DFT results

orthorhombic MgPd8Sb2 [Immm]
functional: r2SCAN
remark: +3.22 eV on another face
adsorption energy of O less that of CO by r2SCAN: 2.647 eV